First-principles data

CaHf₅Pd in C2/m; r²SCAN; mass density 10.71 g/cm^3; formation energy ΔE_cp relative to the most competing phases 59 meV/atom; electronic DOS g(E_F) 0.68 per eV per atom
TaRh₆Sb in Pmmn; r²SCAN; mass density 12.90 g/cm^3; formation energy ΔE_cp relative to the most competing phases 39 meV/atom; E_coh per atom 5.82 eV/atom; electronic DOS g(E_F) 0.71 per eV per atom
La5Ni3Fe3O18 in Cm; r²SCAN+U; mass density 6.50 g/cm^3; formation energy ΔE_cp relative to the most competing phases 53 meV/atom; electronic DOS g(E_F) 0.13 per eV per atom
Mn₃BC in Cmcm; r²SCAN; mass density 6.51 g/cm^3; E_coh per atom 4.86 eV/atom; electronic DOS g(E_F) 0.467 per eV per atom
Nb3V2Ge in C2; r²SCAN; mass density 7.90 g/cm^3; electronic DOS g(E_F) 0.95 per eV per atom
Pt₃C in Pnma; r²SCAN; mass density 17.76 g/cm^3; formation energy ΔE_cp relative to the most competing phases 332 meV/atom; E_coh per atom 5.83 eV/atom; electronic DOS g(E_F) 0.32 per eV per atom
Ba₂GaF₇ in C2/c, ISPIN = 1; r²SCAN+U; mass density 5.01 g/cm^3
FeRhBe₂ in Fm3̄m; r²SCAN; mass density 7.24 g/cm^3; formation energy ΔE_cp relative to the most competing phases 99 meV/atom; E_coh per atom 4.77 eV/atom; electronic DOS g(E_F) 0.42 per eV per atom
ZrReSi in Pnma; r²SCAN; mass density 10.28 g/cm^3; formation energy ΔE_cp relative to the most competing phases 135 meV/atom; E_coh per atom 6.67 eV/atom; electronic DOS g(E_F) 0.61 per eV per atom
NiAs-type MgO in P6₃/mmc; r²SCAN+U; mass density 3.55 g/cm^3; vs measured: MgO (Fm-3m): density 3.58 g/cm³ (Irtran 5)
FeO in P2₁/c; r²SCAN+U; mass density 4.73 g/cm^3; formation energy ΔE_cp relative to the most competing phases 63 meV/atom; vs measured: FeO (wüstite, Fm-3m): density 5.7 g/cm³
Fe4N in P63/mmc; r²SCAN; mass density 7.10 g/cm^3; formation energy ΔE_cp relative to the most competing phases 100 meV/atom; E_coh per atom 4.67 eV/atom; electronic DOS g(E_F) 0.71 per eV per atom; vs measured: Fe4N (E2_1 cubic, Pm-3m): density 7212 kg/m³
Li₂CdSnTe₄ in Pmn2₁; r²SCAN+rVV10; mass density 4.81 g/cm^3; formation energy ΔE_cp relative to the most competing phases 4 meV/atom; E_coh per atom 2.88 eV/atom
Au₂Sc₂SnS₄ in Cm; r²SCAN+rVV10; mass density 6.52 g/cm^3; formation energy ΔE_cp relative to the most competing phases 48 meV/atom; E_coh per atom 4.83 eV/atom; electronic DOS g(E_F) 0.08 per eV per atom
Sr₃Sc₂O₅Se in P4/mmm; r²SCAN; mass density 4.65 g/cm^3; formation energy ΔE_cp relative to the most competing phases 27 meV/atom; E_coh per atom 6.01 eV/atom
HfMoO₄ in P2₁/c; r²SCAN+U; mass density 7.83 g/cm^3; formation energy ΔE_cp relative to the most competing phases 44 meV/atom
MnFeGa₂Rh₄O₁₂ in P6̄m2; r²SCAN+U; mass density 6.70 g/cm^3
NiCo₃S₄ in R3̄m; r²SCAN+rVV10; mass density 5.25 g/cm^3; formation energy ΔE_cp relative to the most competing phases 98 meV/atom; E_coh per atom 4.43 eV/atom; electronic DOS g(E_F) 0.25 per eV per atom
cinnabar HgTe in P3121; r²SCAN+rVV10; mass density 8.84 g/cm^3; E_coh per atom 1.78 eV/atom; vs measured: HgTe (F-43m): density 8.17 g/cm³, cohesive energy 1.65 eV per atom
Fe₃AlIr₂O₉ in P6₃/mcm; r²SCAN; mass density 7.56 g/cm^3; formation energy ΔE_cp relative to the most competing phases 177 meV/atom; E_coh per atom 5.33 eV/atom
CuScF₆ in Cm; r²SCAN+U; mass density 2.62 g/cm^3; formation energy ΔE_cp relative to the most competing phases 38 meV/atom
BaRuI₆ in Pmma; r²SCAN; mass density 4.64 g/cm^3; formation energy ΔE_cp relative to the most competing phases 25 meV/atom; E_coh per atom 2.82 eV/atom; electronic DOS g(E_F) 0.30 per eV per atom
SrPrFe2O5F in Imm2; r²SCAN; mass density 6.00 g/cm^3; formation energy ΔE_cp relative to the most competing phases 55 meV/atom
Ba₂Sr₂Ag₂PbBi₂Te₆ in R3̄m; r²SCAN+rVV10; mass density 6.26 g/cm^3; formation energy ΔE_cp relative to the most competing phases 68 meV/atom; E_coh per atom 3.66 eV/atom; electronic DOS g(E_F) 0.03 per eV per atom